First-principles data

Q: What does LDA give for tetragonal AlAuSe2 (space group P-4m2, No. 115) (remark: without LO-TO splitting)?
A: The highest Γ-point phonon frequency is 292 1/cm.